DFT results

Task: estimate the transition-state theory on r2SCAN+rVV10 result for the reaction Si-CH3 + HBr → Si-Br + CH4 of one molecule with one Si-CH3 bond in hydrogenated amorphous silicon-carbon alloy (a-SiC:H) with 42 at.% H (model composition Si40C44H60) (bond length 1.89 Å, site chosen for a low product, attacked atom Si (4 C), leaving atom C (3 H, 1 Si, at 104°, 109° and 122° to the bond)) (remark: not checked against measurements; the glass is a bond-switching model; the highest of 2 saddles; a higher saddle may lie on the way; no tunnelling or back reaction).
Answer: log10 of the attempt frequency in s⁻¹ at 25 °C, including the zero-point energy factor 12.3, log₁₀ k (k in s⁻¹, from the reactant complex, 400 °C) -2.1, log₁₀ k_eff (effective rate per bond in s⁻¹, equilibrium with 1 bar gas, 400 °C) -7.4, log10 of the attempt frequency in s⁻¹ at 400 °C, including the zero-point energy factor 12.2, log₁₀ k (k in s⁻¹, from the reactant complex, 900 °C) 4.0 and log₁₀ k_eff (effective rate per bond in s⁻¹, equilibrium with 1 bar gas, 900 °C) -2.0